First-principles data

At the transition-state theory on optB88-vdW//r2SCAN+rVV10 (no better than guessing on published processes) level, the initial uptake of tetrakis(dimethylamido)zirconium after the inhibitor (dimethylamino)trimethylsilane (100 Pa; a layer with a one-molecule gap in each cell wherever it stays) on bare W(110) versus amorphous SiO2 with 4.1 OH per nm² (precursor at 10 Pa) (remark: r2SCAN+rVV10 missed its lab check on sticking probabilities; first steps on ideal surfaces, not a film's selectivity; one patch of a glass that a learned potential made; the slab has a lower form; this approach missed its lab check on selectivity; uptake on SiO2 is rough) shows a log10 of the ratio of the uptake rate on W(110) to that on SiO2 at 150 °C of 1.4 and a log10 of the ratio of the uptake rate on W(110) to that on SiO2 at 250 °C of 2.9.